Calculated properties

According to optB88-vdW, MoSeTe (#6) has an average volume per atom of 24 A^3/atom.